Simulation summary

Q: What does r2SCAN give for Y2NiIn [P21/m, No. 11]?
A: The density of electronic states g(E) within roughly 0.2 eV on either side of the Fermi level is 0.520 states/eV per atom.

Task: estimate the PBEsol result for FeCo3Pt [P21/m] (+0.75% biaxial strain in the (001) plane).
Answer: density of electronic states g(E) within roughly 0.2 eV on either side of the Fermi level 0.944 states/eV per atom, spin polarisation near the Fermi level -57.68 %, max. atomic spin moment ms 2.690 μB, strain energy 1.255 meV atom⁻¹ and mean in-plane normal stress in the tension-positive convention 2.296 GPa

Task: estimate the r2SCAN+SOC result for Al4N2AsSb [Pmm2, No. 25].
Answer: density of electronic states g(E) within roughly 0.2 eV on either side of the Fermi level 0.192 states/eV per atom

Task: estimate the LDA result for CeIrSn3 [I4mm, No. 107].
Answer: density of electronic states g(E) within roughly 0.2 eV on either side of the Fermi level 2.740 states/eV per atom, spin polarisation near the Fermi level 82.28 % and max. atomic spin moment ms 0.812 μB